Task: estimate the DFT-r2SCAN result for SnCdCu4S6 (P2/m, monoclinic) (remark: doubtful: it includes the strain energy of another functional's geometry).
Answer: formation energy from the elements -0.30 eV/atom

Q: What does DFT (LDA) give for Al2Ni2PtCu (Amm2, orthorhombic) (remark: doubtful: it includes the strain energy of another functional's geometry)?
A: The formation energy from the elements is -0.52 eV/atom.

Q: What does PET-OMat-S (machine-learned potential) give for Pd6MnTa (P-6m2, hexagonal)?
A: The formation energy from the elements is -0.38 eV/atom.

Task: estimate the DFT-HSE06 result for GaInAu2Te4 (I-42m, tetragonal) (remark: doubtful: it includes the strain energy of another functional's geometry).
Answer: formation energy from the elements -0.32 eV/atom